First-principles data

When one impact of a neutral 50 eV Xe atom on bare Si(100), with buckled dimers (p(2×2)) (incident along the normal, on a line that passes 1.79 Å from Si at the top and 0.84 Å from Si 1.4 Å below the top, slab at 0 K, at the moment of the greatest force on the projectile) is calculated with RPBE on r²SCAN geometries (remark: not checked against measurements; one trajectory, not a mean), the potential energy (relative to the slab at rest and the projectile far away) is 11.39 eV.
When one impact of a neutral 35 eV Ar atom on rearranged form of amorphous Al2O3 with F (incident along the normal, aimed at a point 0.1 Å from the highest atom, which is F, on a line that passes 0.07 Å from F 1.3 Å above the top and 0.98 Å from Al at the top, slab at 0 K, at the moment of the greatest force on the projectile) is calculated with RPBE on r²SCAN geometries (remark: not checked against measurements; one trajectory, not a mean; a learned potential made the glass), the potential energy (relative to the slab at rest and the projectile far away) is 14.10 eV.
When one impact of a neutral 25 eV F atom on monolayer graphene in vacuum (incident along the normal, on a line that passes 1.10 Å from C at the top and 1.11 Å from C at the top, slab at 0 K, at the moment of the greatest force on the projectile) is calculated with RPBE on r²SCAN geometries (remark: not checked against measurements; one trajectory, not a mean), the potential energy (relative to the slab at rest and the projectile far away) is 12.93 eV.
When one impact of a neutral 50 eV Ar atom on clean Si<sub>0.5</sub>Ge<sub>0.5</sub>(100) p(2x2) slab with tilted dimers (incident along the normal, on a line that passes 0.68 Å from Ge 4.4 Å below the top and 1.25 Å from Si 5.8 Å below the top, slab at 0 K, at the moment of the greatest force on the projectile) is calculated with PBEsol on r²SCAN geometries (remark: not checked against measurements; one trajectory, not a mean), the potential energy (relative to the slab at rest and the projectile far away) is 31.08 eV.
We ran PBEsol on r²SCAN geometries on one impact of a neutral 50 eV Ar atom on α-quartz SiO<sub>2</sub>(0001) with a geminal silanol coverage of 9.7 nm⁻² after HCl addition at 2.8 nm⁻² (incident along the normal, on a line that passes 1.88 Å from Cl 2.1 Å above the top and 0.48 Å from H 0.6 Å above the top, slab at 0 K, at the moment of the greatest force on the projectile) (remark: not checked against measurements; one trajectory, not a mean) and found that its potential energy (relative to the slab at rest and the projectile far away) is 14.23 eV.
When one impact of a neutral 15 eV Ar atom on GaN(0001), with three Cl for every four top Ga atoms (incident along the normal, aimed at a point 0.1 Å from the highest atom, which is Cl, on a line that passes 0.13 Å from Cl 2.1 Å above the top and 0.40 Å from Ga at the top, slab at 0 K, at the moment of the greatest force on the projectile) is calculated with PBEsol on r²SCAN geometries (remark: not checked against measurements; one trajectory, not a mean), the potential energy (relative to the slab at rest and the projectile far away) is 7.80 eV.
We ran PBEsol on r²SCAN geometries on one impact of a neutral 50 eV Ar atom on Mo(110) covered by a half-monolayer O adlayer in threefold hollows, (2×1) periodicity (incident along the normal, aimed at a point 0.1 Å from the middle of the widest gap between the top atoms, on a line that passes 1.57 Å from Mo 0.1 Å below the top and 1.60 Å from Mo 0.1 Å below the top, slab at 0 K, at the moment of the greatest force on the projectile) (remark: not checked against measurements; one trajectory, not a mean) and found that its potential energy (relative to the slab at rest and the projectile far away) is 27.93 eV.
When one impact of a neutral 35 eV Ar atom on substrate-free single-layer h-BN (incident along the normal, aimed at a point 0.1 Å from the highest B atom, on a line that passes 0.10 Å from B at the top and 1.38 Å from N at the top, slab at 0 K, at the moment of the greatest force on the projectile) is calculated with RPBE on r²SCAN geometries (remark: not checked against measurements; one trajectory, not a mean), the potential energy (relative to the slab at rest and the projectile far away) is 17.73 eV.
We ran PBEsol on r²SCAN geometries on one impact of a neutral 75 eV Ar atom on bare Cu(111) (incident along the normal, aimed at a point 0.1 Å from the middle of the widest gap between the top atoms, on a line that passes 1.36 Å from Cu at the top and 1.47 Å from Cu at the top, slab at 0 K, at the moment of the greatest force on the projectile) (remark: not checked against measurements; one trajectory, not a mean) and found that its potential energy (relative to the slab at rest and the projectile far away) is 35.13 eV.